Computed values

DFT-HSE06 run on corundum (alumina), vacancy–Zn complex (V_Al–Zn_Al), charge -1, spin 3/2, about C1 symmetry, nucleus: O with 3 Al at 1.87 to 1.94 Å, with the most spin (remark: the ground state is unsure) finished: net p spin on the atom (in its PAW sphere) = 0.641 electrons
DFT-HSE06 run on beta-Ga2O3 (space group C2/m), Fe on Ga's site next to Zr on Ga's site, charge +1, spin 5/2, on the Ga site with 6 O at a mean 2.00 Å and the Ga site with 6 O at a mean 2.00 Å, about C1 symmetry, nucleus: O with 2 Ga at 1.84 Å and 1 Fe at 1.96 Å, 1.96 Å from the atom with the most spin finished: net p spin on the atom (in its PAW sphere) = 0.085 electrons
DFT-HSE06 run on wurtzite GaN (space group P63mc), Al on Ga's site next to F on N's site, charge +1, spin 1/2, about Cs symmetry, nucleus: N with 4 Ga at 1.91 to 1.97 Å, 3.75 Å from the atom with the most spin, mean of 2 alike (remark: this charge is never the stable one) finished: net p spin on the atom (in its PAW sphere) = 0.014 electrons
DFT-HSE06 run on rutile GeO2 (space group P42/mnm), Ga on Ge's site next to a vacancy of O, charge 0, spin 1/2, about Cs symmetry, nucleus: O with 2 Ge at 1.86 to 1.88 Å and 1 Ga at 1.89 Å, 1.86 Å from the atom with the most spin (remark: this charge is never the stable one) finished: net p spin on the atom (in its PAW sphere) = 0.054 electrons
DFT-HSE06 run on monoclinic ZrO2 (space group P21/c), Ge on Zr's site next to Sc on Zr's site, charge 0, spin 1/2, about C1 symmetry, nucleus: O with 1 Ge at 1.86 Å and 1 Zr at 2.17 Å, with the most spin (remark: a lower, rearranged state exists) finished: net p spin on the atom (in its PAW sphere) = 0.476 electrons
DFT-HSE06 run on disilicon dinitride oxide (Si2N2O) (space group Cmc2_1), Co-on-Si substitution, charge -2, spin 3/2, about C1 symmetry, nucleus: N with 2 Si at 1.65 Å and 1 Co at 1.96 Å, 1.96 Å from the atom with the most spin, the higher in isotropic coupling's size of 2 such finished: net p spin on the atom (in its PAW sphere) = 0.025 electrons
DFT-HSE06 run on hafnium oxide (HfO2) (space group Pca2_1), Ti-on-Hf substitution, charge +1, spin 1/2, about C1 symmetry, nucleus: O with 1 Ti at 1.89 Å and 2 Hf at 2.22 to 2.52 Å, 2.29 Å from the atom with the most spin (remark: a lower, rearranged state exists; the electron may be partly the host's own) finished: net p spin on the atom (in its PAW sphere) = 0.322 electrons
DFT-HSE06 run on ordered Hf0.5Zr0.5O2 (space group Pc), Co-on-Hf substitution, polar orthorhombic phase, Hf and Zr in alternate (001) planes, charge +1, spin 1, about C1 symmetry, nucleus: O with 1 Co at 1.85 Å and 2 Zr at 2.09 to 2.21 Å, 1.85 Å from the atom with the most spin (remark: a lower, rearranged state exists; the ground state is unsure) finished: net p spin on the atom (in its PAW sphere) = -0.006 electrons
DFT-HSE06 run on bixbyite indium oxide, Sn–C complex (Sn_In–C_O), charge 0, spin 1/2, on the In site with 6 O at a mean 2.18 Å, about C1 symmetry, nucleus: O with 4 In at 2.12 to 2.32 Å, 2.98 Å from the atom with the most spin finished: net p spin on the atom (in its PAW sphere) = 0.040 electrons
DFT-HSE06 run on zircon-type hafnium silicate, Si–N complex (Si_Hf–N_O), charge 0, spin 1/2, about Cs symmetry, nucleus: O with 2 Si at 1.66 to 1.80 Å and 1 Hf at 2.48 Å, 2.64 Å from the atom with the most spin, mean of 2 alike finished: net p spin on the atom (in its PAW sphere) = 0.013 electrons
DFT-HSE06 run on w-aluminum nitride, Hf–Ge complex (Hf_Al–Ge_Al), charge +1, spin 1/2, about C1 symmetry, nucleus: N with 3 Al at 1.89 to 1.92 Å and 1 Ge at 1.91 Å, 1.91 Å from the atom with the most spin (remark: this charge is never the stable one) finished: net p spin on the atom (in its PAW sphere) = 0.058 electrons
DFT-HSE06 run on beta-silicon nitride, Ge–B complex (Ge_Si–B_Si), charge 0, spin 1/2, about Cs symmetry, nucleus: N with 1 B at 1.58 Å and 2 Si at 1.73 Å, 2.59 Å from the atom with the most spin, mean of 2 alike finished: net p spin on the atom (in its PAW sphere) = 0.020 electrons
DFT-HSE06 run on cubic Y2O3 (space group Ia-3), Cl on O's site, charge 0, spin 1/2, about C1 symmetry, nucleus: O with 4 Y at 2.23 to 2.29 Å, 3.87 Å from the atom with the most spin finished: net p spin on the atom (in its PAW sphere) = 0.010 electrons